Computed values

A neutral gold-site vacancy (12-fold site) in In2Au3Pt (C2/m) (36-atom cell) was studied in PBEsol, where its density of electronic states g(E) within roughly 0.4 eV on either side of the Fermi level equals 0.340 states/eV per atom. Within MACE-MPA-0 (machine-learned potential), IrCs2Cl4I2 (I4/mmm) (remark: doubtful: it relaxed to a cell whose proportions differ from the given one's by over 8%) is found to have a volume of 37 Å³ per atom. Within r2SCAN+D3(BJ)+SOC, Ti2Ge (P6_3/mmc) is found to have a formation enthalpy of -0.7 eV atom⁻¹. Within LDA, Tl substituting for Si in InSiTe3 (P-31m) (25% Tl) is found to have a calculated energy gap between occupied and unoccupied states of 0.000 eV. Manganese substituting for iridium in CuNi6Ir (P4/mmm) (1 in 4) was studied in PBEsol, where its density of electronic states g(E) within roughly 0.4 eV on either side of the Fermi level equals 1.447 states/eV per atom, its spin polarisation near the Fermi level equals -20.29 %, its net spin magnetization integrated over the cell equals 14.22 μ_B and its largest atomic spin magnetic moment equals 3.183 μ_B. V2SrO5 (P2_1/m) was studied in PBEsol (remark: doubtful: it relaxed to a cell whose proportions differ from the given one's by over 8%), where its calculated widest band gap in the vicinity of the Fermi level equals 2.506 eV and its calculated energy gap between occupied and unoccupied states equals 0.420 eV. Indium substituting for gallium (site 2 of 2) in Al3Ga2Sc3N8 (P3m1) (1 in 6) was studied in HSE06, where its calculated widest band gap in the vicinity of the Fermi level equals 3.537 eV and its calculated energy gap between occupied and unoccupied states equals 3.537 eV. TaNbWCo9 (Amm2) was studied in optB86b-vdW, where its density of electronic states g(E) within roughly 0.4 eV on either side of the Fermi level equals 0.941 states/eV per atom. Li substituting for Ga in Ca2GaAl2 (C2/m) (1 in 6) was studied in r²SCAN, where its density of electronic states g(E) within roughly 0.4 eV on either side of the Fermi level equals 0.477 states/eV per atom. A (100)-oriented surface of AuCs5Br4 (I4/mmm) (10.2 Å film) was studied in HSE06, where its valence band maximum below the vacuum level equals 4.6 eV. NiRu2IrLa2 (C2/m) was studied in r²SCAN, where its formation enthalpy equals -0.4 eV atom⁻¹. Within r²SCAN, CaIrRu (Imma) is found to have a cell parameter a of 5.429 Å, a b-axis length of 5.080 Å, a unit cell dimension c of 7.687 Å, a ρ_calc of 10.45 g/cc, an average distance from each atom to its closest neighbor of 2.751 Å and a Ru–neighbour distance averaged over the 12 closest atoms of 2.889 Å. Within r²SCAN, In4PAs3 (Pmn21) is found to have a cell parameter a of 4.285 Å, a b-axis length of 17.14 Å and a unit cell dimension c of 6.049 Å. Within HSE06, gold substituting for platinum (site 4 of 4) in Sn2CuPt9 (P4/mmm) (1 in 18) is found to have a density of electronic states g(E) within roughly 0.4 eV on either side of the Fermi level of 0.513 states/eV per atom. Within HSE06, a neutral hafnium-site vacancy in Ti2HfC (Cmmm) (36-atom cell) is found to have a density of electronic states g(E) within roughly 0.4 eV on either side of the Fermi level of 0.598 states/eV per atom. Within GW (G₀W₀@PBEsol), the (100) surface of AlB2PAs2 (Imm2) (7.0 Å film) is found to have a calculated E_gap of 1.5 eV.